DFT results

r2SCAN+rVV10 run on PtSn2S6 [C2/m], 2D sheet, N = 2 layers finished: ionization energy = 6.61 eV
PBEsol run on Tl2PdBr2Cl4(101) surface [I4/mmm], slab thickness = 11.3 Å finished: ionization energy = 6.64 eV
PBEsol run on Bi2Sr4O(100) surface [I4mm], slab thickness = 9.9 Å finished: ionization energy = 2.73 eV
PBEsol run on Na2LiCoH6 [Fm-3m], (110) surface, 9.9 Å film finished: ionization energy = 4.29 eV
HSE06 run on Mg3SeTe2(010) surface [Cc], slab thickness = 13.3 Å finished: ionization energy = 6.32 eV
LDA run on SbS2 [C2/m], 2D sheet, layer number N = 1 finished: ionization energy = 4.93 eV
r2SCAN+rVV10 run on MoTlOCl4 [C2], sheet, 1 layer finished: ionization energy = 6.54 eV
HSE12s run on AlGaSe3, Sn substitutional on Ga (Sn_{Ga}) in a sheet, 1 of 6 replaced finished: ionization energy = 6.29 eV
HISS run on MnRbCs2O4(100) surface [Imm2], slab thickness = 15.7 Å finished: ionization energy = 5.24 eV
mBEEF run on CdPb2Se3(10-10) surface [P-3m1], slab thickness = 14.6 Å finished: ionization energy = 5.14 eV
TASK run on Pt2ZrSe5Te [Cm], 2D sheet, N = 2 layers (remark: doubtful) finished: ionization energy = 5.07 eV
HISS run on FeSO4(100) surface [Pmn21], slab thickness = 5.9 Å (remark: not the ground state) finished: ionization energy = 8.25 eV
rVV10 run on PtSSe [R-3m], 2D sheet, N = 4 layers finished: ionization energy = 5.74 eV
vdW-DF2 run on ZnCd2BeS4(11-20) surface [R3m], slab thickness = 3.8 Å finished: ionization energy = 6.58 eV
HSE06 run on HgSnSe2 [R3m], 2D sheet, N = 2 layers (remark: doubtful) finished: ionization energy = 4.43 eV
LDA run on Pb3SeTe2 [C2/c], (010) surface, 20.2 Å film finished: ionization energy = 4.89 eV